DFT-r2SCAN run on N3≡Ga• + OH near the polar-face SiO2/GaN interface, 0.7 Å inside GaN from interface 1, SiO2/GaN on the (0001) Ga face (remark: one site in one model; the site was built around H, so may be tight; a lower structure may be missing; the passivant also bonds to other atoms; its depth differs with its charge; not checked against measurements) finished: passivation ΔE referenced to molecular O2 and H2, midgap Fermi level of GaN, negative if exothermic = -3.08 eV, ΔE_r of passivation by H2O releasing 1/2 H2 (ΔE_r < 0 exothermic), E_F = midgap of GaN = -0.60 eV